A Hf atom (bonded to 4 Br, and to 2 O of the surface) of intact adsorbed HfBr4 on hydroxylated monoclinic HfO2(-111), with 2.3 terminal OH and 2.3 bridging OH per nm² (coverage 0.76 per nm²) was studied in PBEsol ΔSCF on r²SCAN+rVV10 geometries (remark: not checked against measurements; at best metastable, as a reacted form is lower; a bond of the surface opens; less sure for a transition metal in a compound), where its core-level Hf 4f7/2 binding-energy shift (relative to Hf bonded to 4 Br in gaseous HfBr4) equals -1.80 eV.

Within PBEsol ΔSCF on r²SCAN+rVV10 geometries, a Hf atom (in C6H18HfN3; bonded to 3 N, and to 2 O of the surface) of the adsorbed product of the step O-Hf(NEtMe)3* + NH3 → O-Hf(NH2)(NEtMe)2* + HNEtMe (earlier: Hf(NEtMe)4 binds at O-H and loses NEtMe as HNEtMe) on α-cristobalite SiO2(101) with 4.9 single silanols per nm² (coverage 0.61 per nm²) (remark: not checked against measurements; the product may have lower forms; less sure for a transition metal in a compound) is found to have a core-level Hf 4f7/2 binding-energy shift (relative to Hf bonded to 4 N in gaseous Hf(NEtMe)4) of 0.87 eV.